{"compound": "(111)-cut slab of cubic ZrO2 (P-43m) with 5 cationic layers and vacuum on both sides", "system": "at -6% biaxial strain, bare, held to its symmetry", "method": "r2SCAN+rVV10", "remark": "not checked against measurements; includes the effect of the field from its faces' net charge; keeps its phase only while its symmetry is held", "half the slab's total excess 2D stress along the 6.79 Å lattice vector (tensile positive) [N/m]": 2.41, "excess stress per surface transverse to the 6.79 Å cell edge (positive values tensile) [N/m]": 2.39, "excess shear stress abs(σ12) per slab surface (axis 1 along the 6.79 Å lattice vector) [N/m]": 0.02}